Simulation summary

According to rev-vdW-DF2, the HCO adsorbate on Co(0001) has a nearest surface Co distance from adsorbate C of 1.86 Å, a nearest surface Co distance from adsorbate O of 2.01 Å, a carbon–hydrogen bond length in the adsorbate of 1.11 Å and a carbon–oxygen bond length in the adsorbate of 1.32 Å.